{"compound": "orthorhombic ZnCrRhO4 (zinc chromium rhodium oxide)", "space_group": "Imma, #74", "method": "HSE", "theoretical band-gap energy [eV]": 3.02}